C10H6O4 (space group No. 14) by r2SCAN with spin–orbit coupling -> r2SCAN band gap with spin-orbit coupling 1.88 eV
Co1 Rh2 Te2 (space group No. 72) by DFT-r2SCAN -> product of resistivity and electron mean free path along the least favourable axis 29.3 ×10⁻¹⁶ Ω m²
Cl6 Cs1 Nb1 Rb1 (space group No. 163) by r2SCAN+rVV10 -> magnitude of e²qQ/h at the Rb site 8.23 MHz, Rb NQR frequency ν_NQR (highest line) 4.12 MHz, Nb-site V_zz 14.7 ×10²¹ V/m², quadrupole asymmetry parameter for niobium 0.07, magnitude of e²qQ/h at the Nb site 114 MHz, Nb NQR frequency ν_NQR (highest line) 19.0 MHz
C14H26N2O10 (space group P1) by r2SCAN+rVV10 -> enthalpy of formation -0.5 eV/atom
Ag2 Pd9 Zr1 (space group No. 123) by DFT-r2SCAN (remark: metallic, and in good metals electrons carry most of the heat) -> ratio of bulk modulus to shear modulus 3.13, P-wave velocity V_P 4.58 km/s, transverse sound velocity 2.17 km/s, mean sound velocity v_m 2.44 km/s, Debye temperature θ_D 290 K, κ_L,min 0.79 W/mK
delafossite-type NdCuO2 by DFT-r2SCAN -> elastic modulus c11 174 GPa, elastic modulus c12 69.0 GPa, elastic modulus c13 87.8 GPa, elastic modulus c33 234 GPa, elastic modulus c44 10.6 GPa, elastic modulus c14 -2.1 GPa
Er1 Li3 Te6 Y2 (space group No. 12) by r2SCAN+rVV10 shifted to the HSE06 gap -> long-wavelength refractive index 2.75, optical permittivity ε_opt 7.54, n(589 nm) 3.11, birefringence Δn at long wavelengths 0.122, Δn(589 nm) 0.239, direct absorption onset at α = 1 μm⁻¹ 2.82 eV
Ca3 La2 O14 Sb3 (space group No. 12) by DFT-r2SCAN -> G-modulus 78.5 GPa, modulus of elasticity 199 GPa, lateral contraction ratio ν 0.26, density 5.44 g/cc, hydrostatic bulk modulus 140 GPa, universal anisotropy index A^U 0.12
La6 Mg1 Te8 (space group No. 225) by r2SCAN+rVV10 -> enthalpy of formation -1.7 eV/atom
C6H4FeN3O4S (space group No. 2) by r2SCAN+rVV10 -> occupation n_2p per N atom 2.5, N 2p-band center vs. VBM (occupied states) -7.20 eV, occupation n_1s per H atom 0.7, H 1s-band center vs. VBM (occupied states) -6.27 eV, occupation n_3p per S atom 4.2, S 3p-band center vs. VBM (occupied states) -3.51 eV
Fe1 Ni2 Ti1 (space group No. 123) by DFT-r2SCAN -> average volume per atom 12 Å³ per atom
VFe6Al5 (space group C2/m) by DFT-r2SCAN -> occupation n_3d per V atom 3.9, V 3d-band center vs. E_F (occupied states) -2.23 eV, occupation n_3d per Fe atom 7.0, Fe 3d-band center vs. E_F (occupied states) -2.24 eV, occupation n_3p per Al atom 2.4, Al 3p-band center vs. E_F (occupied states) -3.96 eV